Computed values

At the DFT-PBEsol level, a neutral vacancy on the C sublattice (V(C)) (site 1 of 5) in 15R-silicon carbide (40-atom cell, C-rich growth conditions) shows a formation energy of 3.94 eV.